Formula	Space group	System	Functional	Remark	Result
triclinic RbKI2BrCl	P1	-	DFT-PBEsol	-	average high-frequency dielectric constant 3.483; isotropically averaged refractive index n(λ → ∞) 1.866
cubic BST50	Fm-3m	-	PET-OMAD-S+D3(BJ) (machine-learned potential)	-	ω_max(Γ) of the simulation cell 800.1 cm⁻¹
cubic AlAgAuY	F-43m	-	PET-OMat-S (machine-learned potential)	-	enthalpy of formation -0.55 eV per atom
Pb3SnS4	P4/mmm	-	DFT-r2SCAN	-	lowest zone-center optical phonon frequency (negative if imaginary) -104.8 cm⁻¹
rhombohedral Al3PdZr2	R-3m	uniaxially strained by +3% along [1-100], zero transverse strain	DFT-r2SCAN	without LO-TO splitting	maximum zone-center phonon frequency (no LO-TO splitting) 428 cm⁻¹
trigonal Al3GaN3As	P3m1	-2.4% biaxial strain in (0001), no Poisson relaxation	DFT-r2SCAN	without LO-TO splitting	maximum zone-center phonon frequency (no LO-TO splitting) 766 cm⁻¹
hexagonal RhRu3	P63/mmc	-	r2SCAN+SOC	-	calculated band gap 0.00 eV
Rb2PdSe2	Immm	-	DFT-r2SCAN	-	V/N 29.6 Å³/atom
orthorhombic Au2CaSrP2	Imm2	-	DFT-HSE06	-	formation energy referenced to the P63/mmc phases of SrAuP and CaAuP 8.868 meV atom⁻¹
orthorhombic CdMgO2	Pmmn	-	RPA@r2SCAN	-	enthalpy of formation -2.10 eV per atom
orthorhombic TaAgCs2Se4	Fddd	-	DFT-r2SCAN	-	enthalpy of formation -1.15 eV per atom
RhCu	I41/amd	-	SevenNet-l3i5 (machine-learned potential)	-	enthalpy of formation 0.08 eV per atom
triclinic In2Cu2STe2Se	P1	-	DFT-PBEsol	-	V/N 25.7 Å³/atom
rhombohedral IrNaS2	R3m	-	DFT-PBEsol	-	enthalpy of formation -0.73 eV per atom
In4GaAs5	Imm2	-	SG4	-	V/N 26.9 Å³/atom
monoclinic Al2Ta3Si4	C2	-	DFT-r2SCAN	-	volumetric mass density 8.698 g/cm^3; mean nearest-neighbor separation 2.606 Å; lattice parameter along the a axis 4.827 Å; b 8.387 Å; c 6.689 Å; angle β between the conventional lattice vectors a and c 90.15 deg
cubic Rb2CsAs	Fm-3m	-	PBEsol+D3	-	lowest zone-center optical phonon frequency (negative if imaginary) 59.37 cm⁻¹
stannite SnCu2BeSe4	I-42m	-	PET-OMat-S (machine-learned potential)	-	lowest zone-center optical phonon frequency (negative if imaginary) 64.87 cm⁻¹
rhombohedral Ga2Sc2LuN5	R-3m	-	PET-OMAD-S (machine-learned potential)	-	bulk modulus B 197 GPa
orthorhombic Zn3Cd2S2Se3	Imm2	-	DFT-r2SCAN	-	V/N 23.7 Å³/atom
monoclinic Cu2RbCs3As2	Pm	-	r2SCAN+D3(BJ)	-	calculated band gap 1.07 eV
orthorhombic NbTa2MoC4	Pmmm	-	SG4	-	enthalpy of formation -0.48 eV per atom
monoclinic Ga4InPAs4	Cm	-	vdW-DF-C09	-	calculated band gap 0.36 eV
trigonal AlW2RuN4	P3m1	-	PET-OMat-S (machine-learned potential)	-	enthalpy of formation -0.32 eV per atom
monoclinic GeHf3O8	P2/m	-	DFT-r2SCAN	doubtful: two programs disagree under PBEsol	coefficient of linear expansion at 300 K averaged over the three principal axes 3.221 ×10⁻⁶ K⁻¹; average Grüneisen parameter at 300 K 0.848
CaHfO3	Cmcm	-	DFT-HSE06	-	V/N 12.5 Å³/atom
rhombohedral Ga3In4Sb3As4	R3m	-	revTPSS	doubtful: it includes the strain energy of another functional's geometry	enthalpy of formation -0.10 eV per atom
tetragonal InMgBr2Cl	P4/mmm	-	GAM	-	calculated band gap 2.83 eV
orthorhombic InAl3Si2O10	Pnn2	-	r2SCAN0	-	calculated band gap 7.10 eV
Pb2Mn2S3Te	Pm	-	optPBE-vdW	-	largest single-site spin moment (m_max) 4.012 μ_B
tetragonal AgAuSr2	P4/mmm	-	PBEsol+SOC	-	electronic density of states near the Fermi level (within about 0.2 eV) 0.702 states/eV per atom; Fermi-surface average of vF 4.988 10⁵ m/s
tetragonal lithium tetraiodoaluminate	I-4	-	DFT-r2SCAN	-	direction-averaged lattice contribution to the thermal conductivity at 300 K 0.284 W/(m·K); lattice contribution to the thermal conductivity normal to the c axis at 300 K 0.253 W/(m·K); c-axis lattice thermal conductivity at 300 K 0.345 W/(m·K); average κL at 300 K (isotopically pure) 0.284 W/(m·K)